Task: estimate the r2SCAN meta-GGA result for BiCuSnS4 (space group Imma).
Answer: average phonon frequency 172 cm-1, Debye temperature θD from the average phonon frequency 329 K, maximum phonon gap 0 cm-1, ZPE 31.9 meV per atom and cV(298 K) 0.314 J/g·K

Task: estimate the r2SCAN meta-GGA result for tetragonal GaZrSbO6 (space group P42nm, no. 102).
Answer: mean phonon frequency ⟨ω⟩ for Ga atoms 216 cm-1, mean phonon frequency ⟨ω⟩ for Zr atoms 219 cm-1, mean phonon frequency ⟨ω⟩ for Sb atoms 240 cm-1 and mean phonon frequency ⟨ω⟩ for O atoms 461 cm-1

Q: What does r2SCAN meta-GGA give for triclinic Ge3(PO4)F3 (space group P1, no. 1)?
A: The mean phonon frequency ⟨ω⟩ for Ge atoms is 171 cm-1, the mean phonon frequency ⟨ω⟩ for P atoms is 640 cm-1, the mean phonon frequency ⟨ω⟩ for O atoms is 495 cm-1 and the mean phonon frequency ⟨ω⟩ for F atoms is 240 cm-1.

Task: estimate the r2SCAN meta-GGA result for β-Cu2V2O7 (space group C2/c).
Answer: mean phonon frequency ⟨ω⟩ for Cu atoms 199 cm-1, mean phonon frequency ⟨ω⟩ for V atoms 406 cm-1 and mean phonon frequency ⟨ω⟩ for O atoms 433 cm-1

Task: estimate the r2SCAN+rVV10 result for orthorhombic Cd4SeS3 (space group Pmn21, no. 31).
Answer: mean phonon frequency ⟨ω⟩ for Cd atoms 99 cm-1, mean phonon frequency ⟨ω⟩ for Se atoms 150 cm-1 and mean phonon frequency ⟨ω⟩ for S atoms 249 cm-1

Task: estimate the r2SCAN meta-GGA result for orthorhombic Rb2BeF4 (space group Pnma, no. 62).
Answer: mean phonon frequency ⟨ω⟩ for Rb atoms 85 cm-1, mean phonon frequency ⟨ω⟩ for Be atoms 725 cm-1 and mean phonon frequency ⟨ω⟩ for F atoms 266 cm-1

Task: estimate the r2SCAN meta-GGA result for orthorhombic In2Ga3P3S3 (space group Pmm2, no. 25).
Answer: mean phonon frequency ⟨ω⟩ for In atoms 123 cm-1, mean phonon frequency ⟨ω⟩ for Ga atoms 179 cm-1, mean phonon frequency ⟨ω⟩ for P atoms 315 cm-1 and mean phonon frequency ⟨ω⟩ for S atoms 242 cm-1

Q: What does r2SCAN meta-GGA give for tetragonal Zn3P2S8 (space group P-4n2, no. 118)?
A: The mean phonon frequency ⟨ω⟩ for Zn atoms is 141 cm-1, the mean phonon frequency ⟨ω⟩ for P atoms is 407 cm-1 and the mean phonon frequency ⟨ω⟩ for S atoms is 261 cm-1.